Simulation summary

1. Mn4Ir6Ga3 [I4/mmm, no. 139]: r2SCAN meta-GGA net magnetic moment μ 0.0 μB/atom
2. AuMoN2 [P6_3/mmc, no. 194]: DFT (PBEsol) ΔEf -0.2 eV per atom
3. ordered Ba0.5Ca0.5Al2Si2O8 [P-1, no. 2]: r2SCAN meta-GGA G 33 GPa, modulus of elasticity in tension 85 GPa
4. TiV2Tc2 (101) surface [I4/mmm, no. 139]: r2SCAN meta-GGA E_surf 3.2 J m⁻²
5. La2Ir3Al9 [Cmcm, no. 63]: r2SCAN meta-GGA ΔEf -0.9 eV per atom
6. AsF5 [P63/mmc], scheme: MBD, parts: molecules: the tool for HSE06 with many-body dispersion E_latt (HSE06, no vdW correction) 2.8 kJ mol⁻¹
7. Y3ZrN4 [Pm-3m, no. 221]: r2SCAN meta-GGA B0 192 GPa
8. Ca3Ta4O12F2 [R-3m, no. 166]: an estimate of Ce³⁺'s light (r2SCAN+U ΔSCF and a learned potential's force constants) estimated Ce³⁺ Stokes shift 0.27 eV, estimated FWHM of each of the two Ce³⁺ emission bands at room temperature 208 meV
9. LaOs2B2 [P6222]: r2SCAN+rVV10 ΔEf -0.4 eV per atom
10. K5TlBi4S10 [R-3m, no. 166]: G0W0 with spin-orbit coupling theoretical bandgap energy 1.8 eV
11. Ni2Sn (11-20) surface [P6_3/mmc, no. 194]: r2SCAN meta-GGA (remark: on (11−20), C next to Ni, O to Ni and Sn) r2SCAN dissociative adsorption energy of CO2 (adjacent fragments) -0.19 eV
12. RbK2GaO(O2)2 [Cmc21]: r2SCAN meta-GGA ΔEf -1.4 eV per atom